Simulation summary

## hexagonal DyRh3Si2 (space group No. 191), holes in the valence band
r2SCAN+SOC results
remark: The undoped crystal's own electrons and holes change the coefficient by 10 μV/K or more up to 10²¹ per cm³ at 300 K, up to 10²¹ at 600 K and up to 10²¹ at 900 K, and the second set's often at heavier doping and lower temperature too. Those values, of which some even have their sign reversed, hang on the overlap, and on giving electrons and holes the same relaxation time
Seebeck coefficient at 600 K and a carrier concentration of 1e+18 cm⁻³: -5 μV/K
Seebeck coefficient at 600 K and a carrier concentration of 1e+19 cm⁻³: -5 μV/K
Seebeck coefficient at 600 K and a carrier concentration of 1e+20 cm⁻³: -4 μV/K
Seebeck coefficient at 600 K and a carrier concentration of 1e+21 cm⁻³: -1 μV/K

## monoclinic CaHfSi2O7 (space group No. 5)
r2SCAN meta-GGA results
calculated minimum direct band gap: 5.80 eV
calculated Eg (with SOC): 5.80 eV

## cubic TiTa3C4 (space group No. 221)
r2SCAN meta-GGA results
vib. free energy (50 K): 72 meV/atom
vib. free energy (100 K): 71 meV/atom
vib. free energy (200 K): 61 meV/atom
vib. free energy (298 K): 45 meV/atom
vib. free energy (600 K): -38 meV/atom
vib. free energy (1000 K): -204 meV/atom

## triclinic La2MgMoO6 (space group No. 2)
r2SCAN+U and HSE06 results
position of the strongest infrared absorption band: 361 cm-1
integrated IR intensity (strongest peak): 1805 km/mol
total infrared intensity: 9594 km/mol
maximum polar-mode LO frequency ωLO: 707 cm-1